Simulation summary

Lu₂Ni₂In [P4/mbm, No. 127]
functional: r2SCAN
incompressibility: 98 GPa

Mg5Au4Sn [P4/mmm]
functional: r2SCAN
incompressibility: 76 GPa

CoAu₂Sn₄ [C2/m, No. 12]
functional: r2SCAN
incompressibility: 81 GPa

Hf₃Ni₂CuZn₃ [P6̄2m, No. 189]
functional: r2SCAN
incompressibility: 149 GPa

Ca₄Au₅Si₃ [Cm, No. 8]
functional: r2SCAN
incompressibility: 81 GPa

CdP₂ [I4₁22, No. 98]
functional: r2SCAN
incompressibility: 53 GPa

BaAg2NiF6 [P21/c]
functional: r²SCAN+U
incompressibility: 66 GPa

Hf₂V₃Al [R3̄m, No. 166]
functional: r2SCAN
incompressibility: 113 GPa

Ca₂PdSi₃ [Fmmm, No. 69]
functional: r2SCAN
incompressibility: 76 GPa

LaNi₃Zn₂ [P6/mmm, No. 191]
functional: r2SCAN
incompressibility: 122 GPa

DySe₂ [P4/nmm, No. 129]
functional: r2SCAN
incompressibility: 84 GPa

HfCo₆Si₄ [P6̄m2, No. 187]
functional: r2SCAN
incompressibility: 217 GPa